First-principles data

CuBS2 (space group I-42d), (103) face, terminated by a half-occupied layer of S, with Cu beneath, from the bulk band edges; HSE06; ionization potential: 6.46 eV
β-Ga2O3 (space group C2/m), defect pair of substitutional Cl on the O site and substitutional Ti on the Ga site; HSE06; association energy (positive if bound) for Fermi level at the host's own trapped hole's level: -0.67 eV; association energy (positive if bound) for Fermi energy at mid-gap: -0.67 eV; association energy (positive if bound) for Fermi energy at the conduction band edge: -0.04 eV; association energy (positive if bound) for neutral pair from neutral constituents: -0.04 eV
CsFe3(SeO3)2F6 (space group P-3m1), (10-12) face, F-terminated, with O beneath, from the bulk band edges; r2SCAN+U; CBM depth below vacuum: 5.33 eV
monoclinic ZrO2 (space group P21/c), Al on Zr's site; HSE06; trap level E_t − E_v (+/-): 1.30 eV; trap depth E_c − E_t (+/-): 3.95 eV
Cu2ZrTe3 (space group C2/m), Te interstitial, growth conditions giving the lowest defect formation energy; r2SCAN+rVV10 with HSE06 band edges (remark: further charges may be stable); formation energy with the Fermi level at midgap: 1.66 eV
melilite-type Sr2ZnSi2O7, O vacancy, Wyckoff position 4e (0.36, 0.86, 0.74), at the chemical potential limit most favorable to the defect; r2SCAN with HSE06 band edges (remark: further charges may be stable); formation energy (charge +2, Fermi level at VBM): -3.16 eV; formation energy (charge +1, Fermi level at VBM): -0.42 eV; formation energy (charge 0, Fermi level at VBM): 2.34 eV
Mg2NiCl6 (space group C2/m); HSE06; calculated monolayer energy gap: 4.48 eV
Ge, substitutional Ni atom; r2SCAN with HSE06 band edges (remark: further charges may be stable); trap level E_t − E_v (0/-): 0.27 eV; trap depth E_c − E_t (0/-): 0.50 eV; trap level E_t − E_v (-/2-): 0.58 eV; trap depth E_c − E_t (-/2-): 0.19 eV; vs experiment: Ge (Fd-3m): defect level above the valence band 0.217 eV (for Ni, single acceptor, substitutional, 0/-, DLTS), defect level below the conduction band 0.31 eV (for Ni, acceptor), defect level above the valence band 0.22 eV (for Ni, double acceptor, first ionization), defect level below the conduction band 0.3 eV (for Ni, double acceptor, A2- state, resistivity)
Ba5Mo2N7 (space group P-1), (111) face, Ba-terminated, with Ba, N, N, N, 2 Ba, BaN, N, N and Mo beneath; r2SCAN (remark: The ionisation energy lies outside the usual range, so it may be wrong); surface energy: 0.57 J m⁻²
Ca3MgTe4 (space group P4/mmm), (001) surface, ending in CaTe over MgTe, from the bulk band edges; r2SCAN+rVV10; CBM depth below vacuum: 2.46 eV
BaGa4O7 (space group Pmn21), Si on Ga's site, site 4b at 0.12 0.68 0.5, in the growth that favours it most; r2SCAN with HSE06 band edges; formation energy with the Fermi level at midgap: -1.30 eV
bixbyite In2O3 (space group Ia-3), substitutional Al on the In site; HSE06 (remark: shallow levels aren't counted); q_max (most positive stable charge): 1 e; lowest stable net charge: 0 e